Q: What does r2SCAN+rVV10 give for C₂₂H₃₄N₂Ni₂O₂₀ (P1̄)?
A: The slope of E_g versus pressure is -122 meV/GPa, the calculated ∂E_g/∂(ln V) is 2.73 eV, the calculated rate of change of the minimum vertical gap with the natural logarithm of volume is 3.01 eV, the logarithmic derivative of the magnetic moment with respect to volume is -0.01 and the bulk modulus under hydrostatic loading is 22.4 GPa.

Q: What does r2SCAN+U give for Ba₂MnO₆Sb (I4/mmm)?
A: The slope of E_g versus pressure is -55.6 meV/GPa, the calculated ∂E_g/∂(ln V) is 7.13 eV, the calculated rate of change of the minimum vertical gap with the natural logarithm of volume is 5.74 eV, the logarithmic derivative of the magnetic moment with respect to volume is 0.18 and the bulk modulus under hydrostatic loading is 128 GPa.

Task: estimate the r2SCAN+U result for bastnäsite (CCeFO₃).
Answer: slope of E_g versus pressure -5.0 meV/GPa, calculated ∂E_g/∂(ln V) 0.55 eV, calculated rate of change of the minimum vertical gap with the natural logarithm of volume 0.55 eV, logarithmic derivative of the magnetic moment with respect to volume 0.03 and bulk modulus under hydrostatic loading 110 GPa

Task: estimate the r2SCAN+U result for Er5Mo2O12 (C2) (remark: 4f levels left out; 4f moments left out).
Answer: slope of E_g versus pressure -17.6 meV/GPa, calculated ∂E_g/∂(ln V) 3.05 eV, calculated rate of change of the minimum vertical gap with the natural logarithm of volume 3.19 eV, logarithmic derivative of the magnetic moment with respect to volume 4.96 and bulk modulus under hydrostatic loading 173 GPa